First-principles data

compound & space group & system & method & computed direct gap E$_g$,dir [eV] \\
\hline
Na$_3$LiWO$_5$(110) surface & P$\bar{1}$, no. 2 & 8.7 Å thick film & hybrid DFT (HSE06) & 5.044 \\